Simulation summary

With PBEsol, we obtain for Al on the Si site at the (111) twin boundary in MnP-type NiSi (0.88 at/nm² of solute) (remark: not checked against measurements; the solute's site lies off the boundary plane) a segregation energy from the same sort of site in bulk NiSi (negative if bound) at the most stable site of 0.06 eV.